Computed values

According to r2SCAN meta-GGA, CeNF (R-3m) has a r2SCAN gap without SOC of 1.14 eV. At the r2SCAN meta-GGA level, RaNaH₃ (Pm3̄m) shows a r2SCAN gap without SOC of 2.82 eV. According to r2SCAN meta-GGA, VN (I4₁md) has a r2SCAN gap without SOC of 0.10 eV. In the lab, VN (NaCl type, Fm-3m) shows a band gap of 0 eV (a metal, no gap). At the r2SCAN meta-GGA level, NaTl2AlBr6 (P-3m1) shows a r2SCAN gap without SOC of 3.78 eV. At the r2SCAN meta-GGA level, InBa₃Sb₃ (Pnma) shows a r2SCAN gap without SOC of 0.42 eV. According to r2SCAN meta-GGA, Na3Ca3AlSb4 (P63mc) has a r2SCAN gap without SOC of 0.79 eV. At the r2SCAN meta-GGA level, BeAgCsCl₄ (P2₁/m) shows a r2SCAN gap without SOC of 4.06 eV. At the r2SCAN meta-GGA level, LiGa(BO₃)(OH)·H₂O (Cc) shows a r2SCAN gap without SOC of 5.22 eV. At the r2SCAN meta-GGA level, NaCl·H₂O (Pmma) shows a r2SCAN gap without SOC of 5.80 eV. According to r2SCAN meta-GGA, K3SbSeS3 (R3c) has a r2SCAN gap without SOC of 2.42 eV. According to r2SCAN meta-GGA, PtNa₂C₂ (P3̄m1) has a r2SCAN gap without SOC of 0.43 eV. According to r2SCAN meta-GGA, BaNaB₉O₁₅ (R3c) has a r2SCAN gap without SOC of 6.11 eV. At the r2SCAN meta-GGA level, RhBr₃ (C2/m) shows a r2SCAN gap without SOC of 1.43 eV. At the r2SCAN meta-GGA level, C₈H₇N₃O₃ (Cc) shows a r2SCAN gap without SOC of 1.97 eV. At the r2SCAN meta-GGA level, MgCd3S4 (P-43m) shows a r2SCAN gap without SOC of 2.15 eV. According to r2SCAN meta-GGA, Mg₅SrSb₄ (P3̄m1) has a r2SCAN gap without SOC of 0.81 eV. According to r2SCAN meta-GGA, PSe₃Cl (P2₁) has a r2SCAN gap without SOC of 1.95 eV. According to r2SCAN meta-GGA, Ba₈As₅I (I4̄) has a r2SCAN gap without SOC of 1.38 eV. At the r2SCAN meta-GGA level, Ba₄As₂IBr (P2/m) shows a r2SCAN gap without SOC of 1.36 eV. At the r2SCAN meta-GGA level, BiPbRbO₃ (P2₁/m) shows a r2SCAN gap without SOC of 1.88 eV. According to r2SCAN meta-GGA, Mg₃Te₂Se (Cc) has a r2SCAN gap without SOC of 3.00 eV. At the r2SCAN meta-GGA level, Sr₂OBr₂ (Ibam) shows a r2SCAN gap without SOC of 4.01 eV. At the r2SCAN meta-GGA level, MgGe₂O₅ (P1̄) shows a r2SCAN gap without SOC of 3.49 eV. At the r2SCAN meta-GGA level, NbK₃Br₂Cl₆ (C2/m) shows a r2SCAN gap without SOC of 1.18 eV. At the r2SCAN meta-GGA level, Cs₂CaC₂O₆ (R3̄m) shows a r2SCAN gap without SOC of 5.00 eV. According to r2SCAN meta-GGA, SnZn₂Rb₂Te₄ (C2/m) has a r2SCAN gap without SOC of 0.61 eV. At the r2SCAN meta-GGA level, LaAgOTe (P4/nmm) shows a r2SCAN gap without SOC of 2.02 eV. According to r2SCAN meta-GGA, CeIBr₃ (C2/m) has a r2SCAN gap without SOC of 0.86 eV. At the r2SCAN meta-GGA level, C₁₂H₁₄BiBr₅N₂ (P2₁/c) shows a r2SCAN gap without SOC of 1.67 eV. According to r2SCAN meta-GGA, InAgS₂ (R3m) has a r2SCAN gap without SOC of 1.01 eV. In the lab, InAgS2 (tetragonal chalcopyrite-type) shows a band gap of 1.87 eV. According to r2SCAN meta-GGA, vanthoffite Na₆MgS₄O₁₆ has a r2SCAN gap without SOC of 6.26 eV. At the r2SCAN meta-GGA level, NpBa₂NaO₆ (Fm3̄m) shows a r2SCAN gap without SOC of 1.35 eV.